Simulation summary

18R-ZnS in R3m, -1% uniaxial strain along [0001] | DFT-PBEsol | ⟨ε$_{⊥}$⟩ 0.256 %